Computed values

Calculations on an O atom (bonded to C; one of 3 alike) of intact adsorbed Cr(CO)6 on (0001) face of ruthenium with 25% of its hcp hollows filled by oxygen in a 2×2 superstructure (areal coverage of 0.99 per square nanometer) with RPBE ΔSCF on r2SCAN+rVV10 geometries (remark: its lab check passed, but had no case like this; at best metastable, as a reacted form is lower) yield an O 1s binding energy (referenced to the Fermi level, calibrated to one measured line) of 532.86 eV.

Calculations on titanium-site chromium in rutile titanium dioxide (P4_2/mnm, #136) (charge 0, spin 1, about C2 symmetry, nucleus: Ti with 6 O at 1.85 to 2.09 Å, 3.55 Å from the atom with the most spin, mean of 2 alike) with HSE06 (remark: hardly checked against measurements for such a metal) yield a principal titanium-47 hyperfine parameter closest to zero of -0.64 MHz, a principal titanium-47 hyperfine parameter of intermediate magnitude of -0.67 MHz, a largest-magnitude principal value of the ⁴⁷Ti hyperfine tensor of -1.39 MHz and a core-polarization contribution to the ⁴⁷Ti isotropic hyperfine coupling of 0.23 MHz.

With HSE06 on r2SCAN+rVV10 geometries, we obtain for (Zn, W) co-doped layered hexagonal AlN with 12.5% Zn and 4.17% W on the cation sites, layers held flat (cell and ions relaxed to zero stress, single Al40Zn6W2N48 SQS cell) (remark: this method missed its lab check) a calculated band gap E_g (counting any defect levels) of 1.25 eV.

Calculations on the gas-phase reaction MoH(O)2I + H2 → MoH2(O)2 + HI with collision-limit rate theory on ωB97M-V//ωB97X-D3(BJ) (remark: this method missed its lab check on rates; no saddle was found, and the real rate may be far lower) yield an upper limit to log₁₀ k at 100 °C (high-pressure limit, k in cm³ molecule⁻¹ s⁻¹) of -26.6, an upper limit to log₁₀ k at 200 °C (high-pressure limit, k in cm³ molecule⁻¹ s⁻¹) of -22.8, an upper limit to log₁₀ k at 300 °C (high-pressure limit, k in cm³ molecule⁻¹ s⁻¹) of -20.3 and an upper limit to log₁₀ k at 400 °C (high-pressure limit, k in cm³ molecule⁻¹ s⁻¹) of -18.6.